Computed values

a free-standing (110) film of 8 cation layers cut from polar orthorhombic (Pca21) ZrO2, polar axis c, with 3 HCl taken up on each face per 37 Å² cell / one-shot HSE06 on r2SCAN+rVV10 orbitals and geometries (remark: not checked against measurements; sensitive to the arrangement of H; the k-mesh can miss a band edge) / electron affinity (from the bulk band edge, mean of both faces) 3.80 eV
unsupported 3-cation-layer (111) slab cleaved from ferroelectric o-HfO2 (Pca21), without surface passivation, polar axis along [001] / r2SCAN+rVV10 (remark: not checked against measurements; the k-mesh can miss a band edge) / electron affinity (from the bulk band edge, polarization's positive face) 1.85 eV / electron affinity (from the bulk band edge, polarization's negative face) 3.03 eV
unsupported 5-cation-layer (110) slab cleaved from ferroelectric o-Hf0.5Zr0.5O2 (Pca21), c-axis polarization, alternating hafnium and zirconium planes, uncovered surfaces / HSE06 on r2SCAN+rVV10 geometries (remark: not checked against measurements; the k-mesh can miss a band edge) / electron affinity (from the bulk band edge, face with the higher vacuum level) 1.40 eV / electron affinity (from the bulk band edge, face with the lower vacuum level) 1.11 eV